{"compound": "Sc₄N₃F₃", "space_group": "C2", "system": "+1% uniaxial deformation along [100]", "method": "GGA-PBEsol", "hole conductivity effective mass (directional harmonic mean) [m₀]": 2.263, "energy difference ΔE with respect to the unstrained lattice [meV/atom]": 0.323, "applied uniaxial stress (σ > 0 for tension) [GPa]": 0.826}
{"compound": "Sr2ScReO6", "space_group": "Fm-3m", "system": "+1.5% biaxial strain in the (001) plane", "method": "GGA-PBEsol", "atomic volume [Å^3/atom]": 13.0}
{"compound": "CoNiGeSi", "space_group": "Pmm2", "system": "-1.2% (010) biaxial strain", "method": "PET-OMat-S (machine-learned potential)", "remark": "doubtful: it relaxed to a cell whose proportions differ from the given one's by over 8%", "energy difference ΔE with respect to the unstrained lattice [meV/atom]": 1.945, "average of the two in-plane principal stresses (tension taken as positive) [GPa]": -2.019}
{"compound": "Cu₃PS₄", "space_group": "Pmc2₁", "method": "GGA-PBE", "mean density of states in a window of roughly ±0.4 eV centred on EF [states/eV per atom]": 0.469}
{"compound": "alpha-ZrNBr", "method": "r2SCAN+D3(BJ)", "remark": "doubtful", "electron effective mass m* [m₀]": 0.50}
{"compound": "SrPb2TeO6", "space_group": "Fm-3m", "method": "LDA", "remark": "doubtful: it includes the strain energy of another functional's geometry", "enthalpy of formation [eV atom⁻¹]": -1.70}
{"compound": "15R-SiC", "system": "+2.4% (0001) biaxial strain", "method": "GGA-PBEsol", "electron effective mass m* [m₀]": 0.34, "expt.": "unstrained SiC (15R, R3m): electron mass = 1 m_e"}
{"compound": "Sr2TiSnO6", "space_group": "I4/m", "system": "at 6 GPa", "method": "HSE06", "theoretical minimum direct energy gap [eV]": 4.775}
{"compound": "In₃GaAsSb₃", "space_group": "Cm", "system": "-0.75% uniaxial deformation along [100]", "method": "PET-OMat-S (machine-learned potential)", "atomic volume [Å^3/atom]": 32.9}
{"compound": "Hf₂Si₄C₃Ge₃", "space_group": "P3m1", "method": "SevenNet-0 (machine-learned potential)", "remark": "doubtful: it includes the strain energy of another functional's geometry", "enthalpy of formation [eV atom⁻¹]": 0.09}
{"compound": "TaNbMo₂ intermetallic", "space_group": "Cmm2", "method": "GGA-PBEsol", "length of lattice vector a [Å]": 3.188, "lattice parameter b [Å]": 4.572, "cell parameter along the c axis [Å]": 8.980, "crystallographic density Dx [g/cm^3]": 11.81, "average distance from each atom to its closest neighbor [Å]": 2.703}
{"compound": "PbSiN₂", "space_group": "P3m1", "system": "+1% (0001) biaxial strain", "method": "PBE+D3(BJ)", "perpendicular strain ε⊥ along the (0001) normal [%]": -0.166}
{"compound": "AlSbP₂Br₂", "space_group": "P2/m", "system": "P = 4 GPa", "method": "LAK", "mean density of states in a window of roughly ±0.2 eV centred on EF [states/eV per atom]": 0.192}
{"compound": "cobalt silver aluminum antimonide (Co₂Ag₂AlSb)", "space_group": "P3m1", "method": "SevenNet-l3i5 (machine-learned potential)", "atomic volume [Å^3/atom]": 16.8}
{"compound": "barium tin titanium oxide (Ba₂SnTiO₆)", "space_group": "P4/mmm", "system": "P = 8 GPa", "method": "HSE06", "theoretical band gap [eV]": 4.13}
{"compound": "Si₅GeP₈", "space_group": "Cc", "method": "WC", "remark": "doubtful: it includes the strain energy of another functional's geometry", "enthalpy of formation [eV atom⁻¹]": 0.02}
{"compound": "Ge₅SiN₈", "space_group": "I4̄", "method": "PET-OMat-S (machine-learned potential)", "atomic volume [Å^3/atom]": 11.3}
{"compound": "sylvanite AuAgTe₄", "system": "+0.75% uniaxial deformation along [010]", "method": "PET-OMAD-S+D3(BJ) (machine-learned potential)", "remark": "doubtful: it relaxed to a cell whose proportions differ from the given one's by over 8%", "minimum optical phonon frequency ω_min at the Γ point (imaginary modes negative) [cm⁻¹]": 45.46}
{"compound": "HfGeSi₂O₈", "space_group": "Immm", "method": "LAK", "theoretical band gap [eV]": 3.34}
{"compound": "Sb₂AsPO₈", "system": "2D sheet", "method": "r2SCAN+D4", "remark": "doubtful", "electron affinity [eV]": 2.65}
{"compound": "indium gallium aluminum antimonide (In₂GaAlSb₄)", "space_group": "Pmm2", "method": "PBE0@PBE", "theoretical band gap [eV]": 1.54}
{"compound": "AuO₂F₆", "space_group": "P1̄", "system": "P = 4.5 GPa", "method": "r2SCAN+D3(BJ)", "maximum first-shell bond length around oxygen [Å]": 1.163, "relative volume variation [%]": -11.05}
{"compound": "Ti4PdPt3Sn4", "space_group": "P-43m", "method": "PET-MAD-S 1.6 (machine-learned potential)", "atomic volume [Å^3/atom]": 19.7}
{"compound": "cadmium cobalt oxide (CdCoO₂)", "space_group": "R3̄m", "system": "-2.4% (112̄0) biaxial strain", "method": "GGA-PBEsol", "cell parameter along the c axis [Å]": 15.71, "crystallographic density Dx [g/cm^3]": 7.776, "average distance from each atom to its closest neighbor [Å]": 2.109, "shortest O–neighbor distance in the first coordination shell [Å]": 2.048, "maximum first-shell bond length around oxygen [Å]": 2.340, "perpendicular strain ε⊥ along the (112̄0) normal [%]": 4.391}